Simulation summary

r2SCAN with spin–orbit coupling run on K2PdTeS (space group Imm2) finished: spin splitting of the valence band = 130 meV, conduction-band spin splitting = 110 meV
r2SCAN with spin–orbit coupling run on PtScTaO6 (space group P42nm) finished: spin splitting of the valence band = 24 meV, conduction-band spin splitting = 0.00 meV, CB spin-splitting coefficient α = 0.11 eV Å
r2SCAN with spin–orbit coupling run on Rb2NiP2 (space group Cmcm) finished: spin splitting of the valence band = 0.00 meV, linear-in-k valence-band spin-splitting parameter = 0.00 eV Å, conduction-band spin splitting = 0.00 meV, CB spin-splitting coefficient α = 0.00 eV Å
r2SCAN with spin–orbit coupling run on Ge2S3Br2 (space group P-1, #2) finished: spin splitting of the valence band = 0.00 meV, linear-in-k valence-band spin-splitting parameter = 0.00 eV Å, conduction-band spin splitting = 0.00 meV, CB spin-splitting coefficient α = 0.00 eV Å
r2SCAN with spin–orbit coupling run on InY2SbO7 (space group Imma, #74) finished: spin splitting of the valence band = 0.00 meV, linear-in-k valence-band spin-splitting parameter = 0.00 eV Å, conduction-band spin splitting = 0.00 meV, CB spin-splitting coefficient α = 0.00 eV Å
r2SCAN with spin–orbit coupling run on CuKRb2O2 (space group Pnnm, #58) finished: spin splitting of the valence band = 0.00 meV, linear-in-k valence-band spin-splitting parameter = 0.00 eV Å, conduction-band spin splitting = 0.00 meV, CB spin-splitting coefficient α = 0.00 eV Å
r2SCAN with spin–orbit coupling run on Au2Na2SeS (space group Amm2, #38) finished: spin splitting of the valence band = 0.00 meV, linear-in-k valence-band spin-splitting parameter = 0.11 eV Å, conduction-band spin splitting = 8 meV
r2SCAN with spin–orbit coupling run on Ta2Cs3AsS11 (space group P2_1/c, #14) finished: spin splitting of the valence band = 0.00 meV, linear-in-k valence-band spin-splitting parameter = 0.00 eV Å, conduction-band spin splitting = 0.00 meV, CB spin-splitting coefficient α = 0.00 eV Å